{"formula": "a free-standing (100) film of 8 cation layers cut from non-polar orthorhombic (Pbcn) Hf0.5Zr0.5O2", "case": "indexed on a 4.9 × 5.7 × 5.2 Å cell, Hf and Zr in alternate planes, bare", "xc": "LDA on r²SCAN+rVV10 geometries", "remark": "not checked against measurements; it may have no barrier to the lower form; only metastable", "surface energy (mean of both faces) [J/m²]": 2.06, "energy relative to the bulk monoclinic (P21/c) phase [meV per cation]": 670.8, "magnitude of the difference between its faces' vacuum levels [eV]": 0.00}